DFT results

SnGe4Si [P3m1]
functional: PET-OMAD-S (machine-learned potential)
lowest zone-center optical phonon frequency (negative if imaginary): 40.87 cm^-1

cubic lanthanum gold oxide LaAu₇O₁₂ [Im3̄]
functional: AM05
remark: doubtful: it includes the strain energy of another functional's geometry
formation energy: -0.5 eV/atom

tetragonal intermetallic Sc₃Au₂Ga [P4/mmm]
functional: rev-vdW-DF2
mean density of states in a window of roughly ±0.2 eV centred on E_F: 0.685 states/eV per atom

SrInVF6 [P312], on the lattice of CaInVF6
functional: HSE06
net magnetization: 0.2 μ_B/atom